DFT results

Compound & System & Theory & Remark & Electron affinity [eV] \\
\hline
Sn2TeSe6 & neutral Sn-on-Se antisite (next to 1 Sn and 2 Te) in a sheet, 27-atom cell & r²SCAN+D3(BJ) & doubtful & 4.85 \\